Simulation summary

[rVV10] YCuMnTe3 (Cmcm), sheet, 1 layer: net moment = 0.79 μB/atom
[PET-OMAD-S+D3(BJ) (machine-learned potential)] paraguanajuatite (Bi2Se3), beryllium-on-bismuth substitution (BeBi), 1 in every 14 substituted: substitution energy = 0.55 eV
[r2SCAN+rVV10] Hf4O (Fdd2): density of states within about 0.2 eV of the Fermi level = 0.465 states/eV per atom
[PET-OMat-S (machine-learned potential)] Rh2CuAl3(110) slab (P4/mmm), t_film = 8.3 Å: surface energy = 1.49 J/m2
[hybrid DFT (HSE06)] Sc9Ni3PtAu5 (Cm), well-separated dopants: density of states within about 0.4 eV of the Fermi level = 0.527 states/eV per atom
[DFT-PBEsol] Co4Al3Ga5 (P-43m): volume = 14.5 Å³/atom
[DFT-PBEsol] ZrTi3NbN5 (R3m), neutral niobium-on-titanium antisite (NbTi) (site 1 of 3), 40 atoms/cell (remark: doubtful: the cells may differ in a second way, such as a distortion that only some of them made, so their differences needn't come from the stated change): density of states within about 0.4 eV of the Fermi level = 0.396 states/eV per atom
[DFT-PBEsol] Sn2SeSO10 (C2) (remark: doubtful): hole mass (harmonic mean over directions) = 2.815 m_e
[r2SCAN+SOC] Ti3Ga2N (P4132), S substituting for N, 1 in 4: substitution energy = 0.76 eV
[DFT (r2SCAN)] YbCuSb(11-20) slab (P6_3mc), t_film = 4.5 Å (remark: 4f levels left out): computed smallest direct gap = 0.864 eV
[DFT (LDA)] CuZnBi (Cmcm), free-standing 2D crystal, N = 2 layers (remark: doubtful): work function = 4.16 eV
[HSEsol] Ba2Au(100) slab (I4/mcm), t_film = 11.8 Å: computed band gap = 0.00 eV
[hybrid DFT (HSE06)] Y2SSe2 (Immm): volume = 27.8 Å³/atom
[SevenNet-0 (machine-learned potential)] Rb4KH5 (R-3m): lowest optical phonon at the zone centre (negative if imaginary) = 31.32 cm⁻¹
[hybrid DFT (HSE06)] Ag2PdSnF8(110) slab (P-1), t_film = 3.7 Å: ionization energy = 7.84 eV
[DFT (r2SCAN)] InBi (P4/nmm), (101) surface, 3.5 Å film (remark: doubtful: it includes the strain energy of another functional's geometry): surface energy = 0.35 J/m2
[DFT (r2SCAN)] RhPtNi2 (I-4m2), (100) surface, 3.6 Å film: mean distance to the nearest neighbour = 2.443 Å, distance between the film's outermost nuclei = 1.964 Å, shortest distance between two atoms = 2.406 Å
[TM] CaPd4Al6 (P-6m2), neutral palladium vacancy (VPd) (9-fold site), 33-atom supercell, elemental reference states (remark: doubtful: it includes the strain energy of another functional's geometry): defect formation energy = 2.39 eV
[DFT (r2SCAN)] Sc3FeGa3Sn2 (P-62m), neutral Fe-on-Ga antisite, 27-atom cell (remark: doubtful): density of states within about 0.4 eV of the Fermi level = 0.432 states/eV per atom, spin polarisation near the Fermi level = -3.34 %, net spin moment of the cell = 4.087 μB, largest spin moment on one atom = 2.927 μB
[hybrid DFT (HSE06)] Ta3Mo4(0001) slab (R-3m), t_film = 13.0 Å: work function = 3.91 eV
[DFT (r2SCAN)] Ta4WRu (P4/mmm): energy of formation = -0.25 eV/atom
[PBEsol+SOC] Ba2Cd(110) slab (I4/mmm), t_film = 14.8 Å: work function = 2.58 eV
[r2SCAN+SOC] TiW2Al9 (Fmmm): density of states within about 0.4 eV of the Fermi level = 0.342 states/eV per atom
[SevenNet-0 (machine-learned potential)] CoNi2AgAl4 (P4/mmm), neutral cobalt vacancy (VCo), 32-atom supercell, elemental reference states: defect formation energy = 0.75 eV
[BEEF-vdW] CaMn2NAs (Cmcm), neutral N vacancy, 30-atom cell, from the pure elements (remark: doubtful: it includes the strain energy of another functional's geometry): defect formation energy = 2.89 eV
[hybrid DFT (HSE06)] CaZnSbH (R-3m), (11-20) surface, 6.5 Å film: computed smallest direct gap = 1.545 eV
[DFT (r2SCAN)] CaPdCuGa (R3m): energy of formation = -0.52 eV/atom
[SevenNet-0+D3(BJ) (machine-learned potential)] CaS2C2O6F6 (R-3): energy of formation = -1.76 eV/atom
[DFT-PBEsol] SrRh2P2 (P3_221), ruthenium-on-rhodium substitution (RuRh) (site 2 of 2), 1 in every 12 substituted: substitution energy = 0.53 eV
[DFT (LDA)] ZrTiSi, (001)-oriented film, film thickness ~7 Å, plane indexed on the ordered lattice: density of states within about 0.2 eV of the Fermi level = 1.191 states/eV per atom
[DFT (r2SCAN)] CsAgSiAs2 (C2/m), neutral silver vacancy (VAg), 30 atoms/cell (remark: doubtful: the moment doesn't fit the electron count, so bands are partly filled on this k-mesh): net spin moment of the cell = 0.519 μB, largest spin moment on one atom = 0.089 μB
[PET-OMat-S (machine-learned potential)] BaLaTe2 (R3m), neutral native barium interstitial (Ba_{i}), 28-atom supercell, elemental reference states: defect formation energy = 2.20 eV